Computed values

- tetragonal Pt2LiB2 in I4/mmm: r²SCAN magnetic moment 0.00 μB per atom
- rhombohedral LuAg3Te3 in R-3c: r2SCAN+rVV10 ρ_calc 7.86 g/cc, energy relative to the most stable decomposition products 99 meV/atom, E_coh 3.59 eV per atom
- monoclinic Fe2NaO4 in P2/m: r²SCAN atomic volume 11.5 Å³/atom
- Y2Pt2AgPb2 in P-4m2: r²SCAN ρ_calc 11.37 g/cc, energy relative to the most stable decomposition products 65 meV/atom, E_coh 4.78 eV per atom, total DOS at the Fermi energy 0.41 per eV per atom
- chalcopyrite copper gallium telluride in I-42d: PBEsol computed E_g^dir 0.34 eV [lab value: band gap 1.2 eV (chalcopyrite, 300 K)]
- Y(OH)3 in P21: r2SCAN+rVV10 formation energy -2.12 eV per atom [lab value: Y(OH)3 (P63/m): formation enthalpy -1413 kJ/mol (298 K)]
- tetragonal NiFeLaAs2 in I-4m2: r²SCAN max. atomic moment 2.63 μ_B, J_s 0.00 T, abs(P(E_F)) 0.0 %, energy of the lowest non-ferromagnetic order relative to the ferromagnetic state -172 meV per magnetic atom
- monoclinic Ni13Li6Si6O32 in C2/m: r2SCAN+U atomic volume 9.0 Å³/atom